First-principles data

Calculations on Mn₂Pd₃Au₂ (C2/m, No. 12) with r²SCAN with spin–orbit coupling yield a magnetocrystalline anisotropy coefficient of 0.22 MJ/m³ and a MAE of 0.075 meV per magnetic atom. With r²SCAN with spin–orbit coupling, we obtain for TiMn₂Ir₃ (Cmmm, No. 65) a magnetocrystalline anisotropy coefficient of 0.40 MJ/m³, a MAE of 0.11 meV per magnetic atom, an anisotropy field of 0.83 T, a magnetic hardness parameter √(K/(μ₀M_s²)) of 0.58 and a theoretical (BH)_max of 298 kJ/m³. Calculations on MnNi5 (Cm) with r²SCAN with spin–orbit coupling yield a magnetocrystalline anisotropy coefficient of 0.047 MJ/m³ and a MAE of 0.0032 meV per magnetic atom. Calculations on Mn₃Pd₄Ag (Pmmm, No. 47) with r²SCAN with spin–orbit coupling yield a magnetocrystalline anisotropy coefficient of 0.28 MJ/m³, a MAE of 0.070 meV per magnetic atom, an anisotropy field of 1.5 T, a magnetic hardness parameter √(K/(μ₀M_s²)) of 1.30 and a theoretical (BH)_max of 41 kJ/m³. With r²SCAN with spin–orbit coupling, we obtain for Pd7Pt4Cu (P-3m1) a magnetocrystalline anisotropy coefficient of 0.065 MJ/m³ and a MAE of 0.0080 meV per magnetic atom. With r²SCAN with spin–orbit coupling, we obtain for MgCrPd₁₄ (P4/mmm, No. 123) a magnetocrystalline anisotropy coefficient of 0.018 MJ/m³ and a MAE of 0.027 meV per magnetic atom. With r²SCAN with spin–orbit coupling, we obtain for Co₆Al₅Si (Cmmm, No. 65) a magnetocrystalline anisotropy coefficient of 0.0008 MJ/m³ and a MAE of 0.0001 meV per magnetic atom. Calculations on Fe₃GaAl₂ (Pmmm, No. 47) with r²SCAN with spin–orbit coupling yield a magnetocrystalline anisotropy coefficient of 0.0094 MJ/m³. Calculations on Fe₂P₃S (Pm, No. 6) with r²SCAN with spin–orbit coupling yield a magnetocrystalline anisotropy coefficient of 0.038 MJ/m³ and a MAE of 0.0092 meV per magnetic atom. With r²SCAN with spin–orbit coupling, we obtain for CrPd₆Bi (P4/mmm, No. 123) a magnetocrystalline anisotropy coefficient of 0.50 MJ/m³ and a MAE of 0.40 meV per magnetic atom. With r²SCAN with spin–orbit coupling, we obtain for TiMnGa2 (P4/mmm) a magnetocrystalline anisotropy coefficient of -0.13 MJ/m³ and a MAE of -0.050 meV per magnetic atom. Calculations on Cs₃Mo₂I₉ (P6₃/mmc, No. 194) with r²SCAN with spin–orbit coupling yield a magnetocrystalline anisotropy coefficient of 0.0063 MJ/m³ and a MAE of 0.012 meV per magnetic atom. Calculations on Cr₂Pd₆Au (Fmmm, No. 69) with r²SCAN with spin–orbit coupling yield a magnetocrystalline anisotropy coefficient of 1.22 MJ/m³ and a MAE of 0.51 meV per magnetic atom. Calculations on VNiPd₆ (P4/mmm, No. 123) with r²SCAN with spin–orbit coupling yield a magnetocrystalline anisotropy coefficient of 0.33 MJ/m³ and a MAE of 0.12 meV per magnetic atom. Calculations on tetrataenite (FeNi) with r²SCAN with spin–orbit coupling yield a magnetocrystalline anisotropy coefficient of 0.13 MJ/m³, a MAE of 0.0094 meV per magnetic atom, an anisotropy field of 0.18 T, a magnetic hardness parameter √(K/(μ₀M_s²)) of 0.22 and a theoretical (BH)_max of 243 kJ/m³. In the lab, FeNi (L1_0, P4/mmm) shows a magnetic anisotropy constant of 1.3 MJ/m³ (uniaxial Ku, partially ordered, order parameter 0.4). With r²SCAN with spin–orbit coupling, we obtain for Mg₂FeCo₃ (R3̄m, No. 166) a magnetocrystalline anisotropy coefficient of 0.081 MJ/m³, a MAE of 0.010 meV per magnetic atom, an anisotropy field of 0.19 T, a magnetic hardness parameter √(K/(μ₀M_s²)) of 0.31 and a theoretical (BH)_max of 132 kJ/m³. With r²SCAN with spin–orbit coupling, we obtain for Ta₂Co₃Zn₂ (R3̄m, No. 166) a magnetocrystalline anisotropy coefficient of 1.57 MJ/m³ and a MAE of 0.96 meV per magnetic atom. With r²SCAN with spin–orbit coupling, we obtain for 2H-GdI₂ a magnetocrystalline anisotropy coefficient of -1.65 MJ/m³ and a MAE of -1.1 meV per magnetic atom. With r²SCAN with spin–orbit coupling, we obtain for YTiCo₂ (P4/mmm, No. 123) a magnetocrystalline anisotropy coefficient of -0.52 MJ/m³ and a MAE of -0.10 meV per magnetic atom. With r²SCAN with spin–orbit coupling, we obtain for Sc₂Fe₃Si (R3̄m, No. 166) a magnetocrystalline anisotropy coefficient of 0.54 MJ/m³ and a MAE of 0.097 meV per magnetic atom. With r²SCAN with spin–orbit coupling, we obtain for CaFe2As2 (I4/mmm) a magnetocrystalline anisotropy coefficient of 0.34 MJ/m³ and a MAE of 0.098 meV per magnetic atom. Calculations on MnAu4Zn2 (I4/mmm) with r²SCAN with spin–orbit coupling yield a magnetocrystalline anisotropy coefficient of -1.04 MJ/m³ and a MAE of -0.79 meV per magnetic atom. With r²SCAN with spin–orbit coupling, we obtain for Nb₆FePd (I4/mmm, No. 139) a magnetocrystalline anisotropy coefficient of -0.097 MJ/m³ and a MAE of -0.082 meV per magnetic atom. Calculations on CoNi₃Cu (R3m, No. 160) with r²SCAN with spin–orbit coupling yield a magnetocrystalline anisotropy coefficient of 0.61 MJ/m³, a MAE of 0.051 meV per magnetic atom, an anisotropy field of 1.9 T, a magnetic hardness parameter √(K/(μ₀M_s²)) of 1.09 and a theoretical (BH)_max of 130 kJ/m³. With r²SCAN with spin–orbit coupling, we obtain for Ni₅S₄ (I4̄2m, No. 121) a magnetocrystalline anisotropy coefficient of 0.042 MJ/m³ and a MAE of 0.011 meV per magnetic atom. With r²SCAN with spin–orbit coupling, we obtain for Ni (P6₃/mmc, No. 194) a magnetocrystalline anisotropy coefficient of -0.046 MJ/m³ and a MAE of -0.0030 meV per magnetic atom. Experimentally, Ni (fcc, Fm-3m) has a magnetic anisotropy constant of -0.005 MJ/m³. Calculations on Cr₄Mn (C2/m, No. 12) with r²SCAN with spin–orbit coupling yield a magnetocrystalline anisotropy coefficient of 0.044 MJ/m³ and a MAE of 0.0037 meV per magnetic atom. With r²SCAN with spin–orbit coupling, we obtain for CrNi₃Rh₁₂ (P4/mmm, No. 123) a magnetocrystalline anisotropy coefficient of -0.20 MJ/m³ and a MAE of -0.068 meV per magnetic atom. Calculations on Y₆MnTe₂ (P6̄2m, No. 189) with r²SCAN with spin–orbit coupling yield a magnetocrystalline anisotropy coefficient of -0.16 MJ/m³ and a MAE of -0.24 meV per magnetic atom. Calculations on VCrP₂ (P3̄m1, No. 164) with r²SCAN with spin–orbit coupling yield a magnetocrystalline anisotropy coefficient of 0.11 MJ/m³ and a MAE of 0.019 meV per magnetic atom. Calculations on Eu₂H₃Cl (P3̄m1, No. 164) with r²SCAN with spin–orbit coupling yield a magnetocrystalline anisotropy coefficient of -2.75 MJ/m³ and a MAE of -0.81 meV per magnetic atom. With r²SCAN with spin–orbit coupling, we obtain for Hf₂ZrFe₉ (R3̄m, No. 166) a magnetocrystalline anisotropy coefficient of -0.38 MJ/m³ and a MAE of -0.044 meV per magnetic atom.